Simulation summary

Formula	Symmetry	Functional	E_surf [J/m^2]
orthorhombic B6 Ga1 Ti4(010) surface	Cmmm	PBEsol	1.83